Simulation summary

| Formula | Space group | System | Method | Remark | Result |
|---|---|---|---|---|---|
| Al5As4Sb | I-4m2 | - | HSEsol | - | computed smallest direct gap 1.837 eV |
| HfSnO4 | Cmmm | - | GGA-PBEsol | - | energy of formation -2.61 eV per atom |
| SrPbTi2O6 | P4/mmm | -3% biaxial strain in the (001) plane | vdW-DF-cx | doubtful | mean electron mass 0.61 electron masses |
| ScNiO3 | P4mm | at 3 GPa | GGA-PBE | - | density of states within about 0.2 eV of the Fermi level 0.281 states/eV per atom |